{"compound": "AlGa2B2N5", "space_group": "R3m", "method": "vdW-DF3-opt2", "directional harmonic mean hole mass ⟨1/m_h*⟩⁻¹ [mₑ]": 0.700}
{"compound": "GaKBr6", "space_group": "P1", "system": "-3% axial strain in the [001] direction", "method": "r²SCAN", "remark": "doubtful", "directional harmonic mean hole mass ⟨1/m_h*⟩⁻¹ [mₑ]": 2.573}
{"compound": "GeS2", "space_group": "I-42d", "system": "+1% isotropic strain within the (100) plane", "method": "LDA", "remark": "doubtful", "directional harmonic mean hole mass ⟨1/m_h*⟩⁻¹ [mₑ]": 0.515}
{"compound": "XeC2O4F2", "space_group": "C2/m", "system": "P = 1 GPa", "method": "HSE06+D3(BJ)", "remark": "doubtful", "directional harmonic mean hole mass ⟨1/m_h*⟩⁻¹ [mₑ]": 4.996}
{"compound": "ordered Sn0.75Si0.25SSe", "space_group": "P2/m", "system": "lattice parameters set to Sn3GeS4Se4 values", "method": "r2SCAN+D3(BJ)", "directional harmonic mean hole mass ⟨1/m_h*⟩⁻¹ [mₑ]": 0.949}
{"compound": "LiNbO3-type TiMgO3", "space_group": "R3c", "method": "LDA", "directional harmonic mean hole mass ⟨1/m_h*⟩⁻¹ [mₑ]": 1.809}
{"compound": "Si2PN3", "space_group": "P21", "system": "lattice parameters set to Ge2PN3 values", "method": "GGA-PBEsol", "directional harmonic mean hole mass ⟨1/m_h*⟩⁻¹ [mₑ]": 0.704, "median optical transition energy [eV]": 5.091}
{"compound": "ScSbSe3", "system": "sheet, +0.8% biaxial strain in its plane", "method": "GGA-PBEsol", "directional harmonic mean hole mass ⟨1/m_h*⟩⁻¹ [mₑ]": 0.374, "elastic strain energy [meV atom⁻¹]": 0.853, "average in-plane stress (tensile positive) [N/m]": 0.758}
{"compound": "C2N2S2Se", "space_group": "Pnma", "system": "at 1.5 GPa", "method": "rVV10", "directional harmonic mean hole mass ⟨1/m_h*⟩⁻¹ [mₑ]": 1.881}
{"compound": "ZnAu2SiSe2Te2", "space_group": "C2", "method": "rMGGAC", "remark": "doubtful", "directional harmonic mean hole mass ⟨1/m_h*⟩⁻¹ [mₑ]": 0.743}
{"compound": "Li2SiTeO6", "space_group": "R3", "method": "mBEEF", "directional harmonic mean hole mass ⟨1/m_h*⟩⁻¹ [mₑ]": 3.472}
{"compound": "Ca3SeO6", "space_group": "R-3", "method": "r²SCAN", "directional harmonic mean hole mass ⟨1/m_h*⟩⁻¹ [mₑ]": 2.324}